Li2PdH4 in I4/mmm
functional: Boltzmann transport at a constant relaxation time (r2SCAN's bands fitted to HSE06's, with spin-orbit coupling)
thermoelectric power factor (PF) anisotropy ratio, best/worst axis, with electron doping optimized for the best axis (T = 600 K): 1.7
thermoelectric power factor (PF) anisotropy ratio, best/worst axis, with hole doping optimised for the best axis (T = 600 K): 3.0
N$_{v}$*K* (p = 10²¹ cm⁻³, T = 600 K): 3.1